We ran r²SCAN+rVV10 on monoclinic Sn<sub>2</sub>CdI<sub>6</sub> (space group No. 12) and found that its shear modulus is 10 GPa and its Young's modulus is 25 GPa.